{"formula": "second transition state of In-As bond breaking during aqueous etching of InAs with H3PO4 (modeled by the InCl2(H2O)-AsH2 cluster)", "case": "3 further explicit waters, etchant at 1 mol/L, a path on which the metal first binds the new group; at this point: 2 H transfers", "xc": "B3LYP-D4/C-PCM", "In(central)–As(leaving) bond length [Å]": 2.638, "imaginary frequency magnitude [cm^-1]": 1130}